Simulation summary

We ran B3LYP-D4/C-PCM with 12 explicit outer waters on [In(C2H6O7P2)(H2O)4]⁺(aq) (octahedral, singlet, ligand bound by 2 phosphoryl O, protonated at alcohol O and phosphoryl O ×2; ligand, in any protonation state: 1-hydroxyethane-1,1-diphosphonate) and found that its In–O(ligand phosphoryl) bond distance (mean) is 2.181 Å, its d_avg(In–OH₂) is 2.179 Å, its number of solute–H···OH₂ hydrogen bonds to the outer waters is 8 and its total number of HBs accepted from the outer solvating waters is 3.
We ran B3LYP-D4/C-PCM with 12 explicit outer waters on the aqueous species In(H2PO4)(H2O)5²⁺ (octahedral, singlet, ligand bound by 1 phosphoryl O, protonated at phosphoryl O ×2; ligand, in any protonation state: phosphate) and found that its In–O(ligand phosphoryl) bond distance (mean) is 2.122 Å, its d_avg(In–OH₂) is 2.214 Å, its number of solute–H···OH₂ hydrogen bonds to the outer waters is 10 and its total number of HBs accepted from the outer solvating waters is 4.